DFT results

Task: estimate the LAK on r2SCAN geometries result for an O atom (neighbours Zn at 1.92 Å (which has 4 O), Ga at 1.92 Å (4 O), Ga at 1.94 Å (4 O), Zn at 2.40 Å (4 O); 2.75 Å from the defect) at an O vacancy holding one H (charge +1; as H on metal; the missing O was bonded to 2 In and 2 Zn; nearest metals In at 2.0 Å, Zn at 2.2 Å, In at 2.2 Å, Zn at 2.3 Å and Ga at 3.4 Å) in amorphous InGaZnO4 of low density (5.24 g/cm³) (remark: such values missed their lab check; a learned potential made the glass).
Answer: quadrupole coupling C_Q of ¹⁷O 3.52 MHz and field-gradient asymmetry η 0.14